Calculated properties

Crystal & Case & Method & Remark & Result \\
\hline
bare TiN(100) & reaction MoCl5 → MoCl4* + Cl* at a full inhibitor layer of trimethoxy(phenyl)silane (bound by SiPh(OMe)3 → SiC8H11O2* + CH3O*; 1.1 per nm²), less one molecule per cell,, 1.78 nm² cell & r2SCAN+rVV10 & - & reacting Mo-Cl distance at the transition state 3.42 Å; reacting Cl-Ti distance at the transition state 2.52 Å \\
bare W(110) & reaction MoCl5 → MoCl4* + Cl* at a full inhibitor layer of aniline (bound by aniline → C6H6N* + ½ H2; 2.0 per nm²), 1.48 nm² cell & r2SCAN+rVV10 & an unconfirmed saddle; other bonds change too & reacting Mo-Cl distance at the transition state 3.07 Å; reacting Mo-W distance at the transition state 2.87 Å; reacting Cl-W distance at the transition state 2.62 Å \\